First-principles data

## TaNb2Ru6Pt3 in C2/m
r²SCAN results
V/N: 14.8 A^3/atom

## orthorhombic Pd3Bi in Pmmn, no. 59
GGA-PBEsol results
V/N: 16.9 A^3/atom

## rhombohedral Cd8S6SeTe in R3m, no. 160, +2% uniaxial deformation along [0001]
GGA-PBEsol results
V/N: 26.4 A^3/atom

## tetragonal Fe4Al3 in I4/mmm, no. 139, +1.5% uniaxial deformation along [001]
MEAM (force field) results
V/N: 12.6 A^3/atom